At the HSE06 level, Rb$_{2}$VF$_{2}$Cl$_{4}$ (110) in C2/m, #12 (22.4 Å film) shows an electron affinity of 4.5 eV.

According to vdW-DF2, ZrSe$_{5}$ in Cmcm, #63 has a bulk modulus of 23 GPa.

According to HSE06, the point defect Ga$_{Al}$ in Y$_{3}$AlC$_{3}$ in Pmma, #51 (1 in 4) has a substitution energy of -0.1 eV.

According to HSE06, Ru$_{5}$Pt$_{2}$ in Immm, #71 (remark: doubtful: it includes the strain energy of another functional's geometry) has a formation energy of 0.1 eV per atom.

According to HISS, TiVMoCo (110) in F$\bar{4}$3m, #216 (10.5 Å film) has a calculated band gap of 0.0 eV.

At the EAM (force field) level, Fe2CoNi3 in P-3m1 shows a shear modulus (Hill average) of 58.81 GPa, a Young's modulus (Hill average) of 156.6 GPa, an elastic constant C11 of 276.9 GPa, an elastic constant C12 of 111.3 GPa, an elastic constant C13 of 78.84 GPa and an elastic constant C33 of 299.3 GPa.

According to LDA, Mg$_{4}$Co$_{3}$RhSi$_{2}$ in Amm2, #38 has a density of states within about 0.4 eV of the Fermi level of 0.556 states/eV per atom.

According to r2SCAN, Ca$_{2}$Pd$_{3}$Zn in R$\bar{3}$m, #166 has a density of states within about 0.4 eV of the Fermi level of 0.327 states/eV per atom.

According to PET-OMat-S (machine-learned potential), the point defect Fe$_{Ge}$ in chalcopyrite CdGeP$_{2}$ in I$\bar{4}$2d, #122 (1 in 8) has a substitution energy of 0.9 eV.

According to r2SCAN, S substituting for O (site 2 of 3) in EuAl3B4O12 in R32 (1 in 24) has a density of states within about 0.4 eV of the Fermi level of 0.173 states/eV per atom, a spin polarisation near the Fermi level of 44.26 %, a net spin moment of the cell of 12.01 μB and a largest spin moment on one atom of 6.132 μB.

According to r2SCAN+rVV10, Al$_{2}$Te$_{2}$ClI in P1, #1 has a mean electron effective mass of 0.38 electron masses.

At the PET-MAD-S 1.6 (machine-learned potential) level, Rb$_{2}$PtH$_{6}$ in Fm$\bar{3}$m, #225 shows a volume of 17 Å³ per atom.